Simulation summary

Crystal	Symmetry	Method	Result
H6Si4O5	#150	r²SCAN+D4	exfoliation energy per unit area 7.2 meV/Å²
SnAl2BeAs4	#121	r²SCAN+rVV10	volume 22 Å³/atom
Cr5Si2O12	#2	r²SCAN+U+rVV10	shear modulus G 54 GPa; tensile modulus 134 GPa
Si3P4	I-42m	r2SCAN meta-GGA	ρ 2.60 g/cc; decomposition energy ΔE_d (compound minus competing phases) 22 meV/atom; E_coh 4.09 eV/atom
Al2In3Be2Si2N9	#33	HSE06 hybrid DFT	theoretical VBM–CBM gap 3.7 eV
W8RuLu15O48	#3	r2SCAN meta-GGA	volume 12 Å³/atom
In8BeSr3I32	#8	optB86b-vdW	volume 44 Å³/atom
Hf2Hg2B3	P-3m1	r²SCAN+rVV10	formation enthalpy -0.7 eV/atom
AlCrB4	#191	r2SCAN meta-GGA	magnetic moment 0.0 μB per atom
HgMg2As2	#73	HSE06 hybrid DFT	theoretical VBM–CBM gap 0.6 eV
NaBa2PI2	P-3m1	HSE06 hybrid DFT	theoretical minimum direct energy gap 2.15 eV; theoretical band gap including spin-orbit coupling 2.12 eV
1T-ZrTe2	-	r²SCAN+D4	ionisation energy of a free-standing layer 4.95 eV; vacuum level offset ΔE_vac between the two sides of an isolated layer 0.00 eV; theoretical E_g(monolayer) − E_g(bulk) 0.00 eV; areal magnetization of an isolated monolayer 0 μB per nm²; exfoliation energy per unit area 16.0 meV/Å²